When SrHfO3 in P4/mbm (-4.5% biaxial strain in the (110) plane) is calculated with PBE, the E_strained − E_unstrained is 73.13 meV/atom and the ⟨σ∥⟩ (tension positive) is -20.26 GPa.
We ran rev-vdW-DF2 on ordered MoSe0.5Te1.5 in Imm2, No. 44 (ε_biax = +2% in the (010) plane, all other strains zero) and found that its E_strained − E_unstrained is 9.508 meV/atom and its ⟨σ∥⟩ (tension positive) is 3.071 GPa.
We ran GFN1-xTB (tight binding) on Co2Ni2RuSi10 in I4mm, No. 107 (-2.25% isotropic strain within the (001) plane) (remark: doubtful: it relaxed to a cell whose proportions differ from the given one's by over 8%) and found that its E_strained − E_unstrained is 3.207 meV/atom and its ⟨σ∥⟩ (tension positive) is -1.614 GPa.
When GaIn2O6Sc in R3, No. 146 (-0.8% [11-20] uniaxial strain) is calculated with PET-OMat-S (machine-learned potential), the E_strained − E_unstrained is 0.478 meV/atom and the σ (uniaxial, tension positive) is -1.570 GPa.
We ran EAM (force field) on Ag6Cu8NiPt in Pm, No. 6 (+1.2% isotropic strain within the (010) plane) and found that its E_strained − E_unstrained is 2.202 meV/atom and its ⟨σ∥⟩ (tension positive) is 2.066 GPa.
When CuBiOTe in P4/nmm (+1% biaxial strain in the (001) plane) is calculated with PBE, the E_strained − E_unstrained is 1.281 meV/atom and the ⟨σ∥⟩ (tension positive) is 1.122 GPa.
We ran SevenNet-l3i5+D3(BJ) (machine-learned potential) on In2PAs in P-4m2 (+1% uniaxial strain along [001]) and found that its E_strained − E_unstrained is 0.509 meV/atom and its σ (uniaxial, tension positive) is 0.601 GPa.
When h-BN in P6_3/mmc, No. 194 (-1.5% isotropic strain within the (0001) plane) is calculated with rev-vdW-DF2, the E_strained − E_unstrained is 14.26 meV/atom and the ⟨σ∥⟩ (tension positive) is -17.37 GPa.
We ran GFN1-xTB (tight binding) on beta-Ga2O3 in C2/m, No. 12 (+3% isotropic strain within the (001) plane) and found that its E_strained − E_unstrained is 15.14 meV/atom and its ⟨σ∥⟩ (tension positive) is 6.948 GPa.
When AlInO3 in R32, No. 155 (+1.5% [1-100] uniaxial strain) is calculated with PET-MAD-S 1.6 (machine-learned potential), the E_strained − E_unstrained is 1.974 meV/atom and the σ (uniaxial, tension positive) is 4.001 GPa.
We ran MACE-MPA-0 (machine-learned potential) on As3Ga2In in Imm2, No. 44 (ε_biax = +1% in the (010) plane, all other strains zero) and found that its E_strained − E_unstrained is 2.096 meV/atom and its ⟨σ∥⟩ (tension positive) is 1.283 GPa.
When Hg2Pb2SeTe3 in Cm, No. 8 (+1.2% [010] uniaxial strain) is calculated with PBE, the E_strained − E_unstrained is 0.473 meV/atom and the σ (uniaxial, tension positive) is 0.358 GPa.
When α-GeTe (+2.4% strain along [0001], no Poisson relaxation) is calculated with PBE, the E_strained − E_unstrained is 1.229 meV/atom and the σ (uniaxial, tension positive) is 0.719 GPa.
When Hf3N4Nb in R-3m, No. 166 (-1% isotropic strain within the (0001) plane) is calculated with PET-OMAD-S (machine-learned potential), the E_strained − E_unstrained is 2.781 meV/atom and the ⟨σ∥⟩ (tension positive) is -3.954 GPa.
When rhombohedral AlBiO3 in R3c, No. 161 (strained +1.8% in shear between [0001] and [1-100]) is calculated with PBE, the E_strained − E_unstrained is 0.620 meV/atom and the σ_shear is 1.016 GPa.
We ran rigid-ion Morse (force field) on Mg2O3Zn in P3m1, No. 156 (+0.8% isotropic strain within the (0001) plane) and found that its E_strained − E_unstrained is 0.610 meV/atom and its ⟨σ∥⟩ (tension positive) is 0.982 GPa.